{"formula": "aqueous [Mg(C2O4)(OH)(H2O)3]⁻ ion", "case": "octahedral, singlet, ligand bound by 2 carboxyl O; ligand, in any protonation state: oxalate", "xc": "B3LYP-D4/C-PCM with 12 explicit outer waters", "average Mg–O(carboxyl) bond length [Å]": 2.097, "mean Mg–O(hydroxido) bond length [Å]": 2.023, "mean Mg–O(water) bond distance [Å]": 2.137, "H-bond count with outer waters (solute as donor)": 6, "hydrogen-bond number NHB (donor: outer waters, acceptor: solute)": 8}